Calculated properties

| Crystal | Space group | Functional | Cr 3d electron count per atom (filled states) | DOS-weighted average of E − EF over occupied Cr 3d states [eV] | Co 3d electron count per atom (filled states) | DOS-weighted average of E − EF over occupied Co 3d states [eV] | As 4s electron count per atom (filled states) | DOS-weighted average of E − EF over occupied As 4s states [eV] |
|---|---|---|---|---|---|---|---|---|
| CrCo5As | P4/mmm | r2SCAN | 5.0 | -2.91 | 7.8 | -2.38 | 1.6 | -12.69 |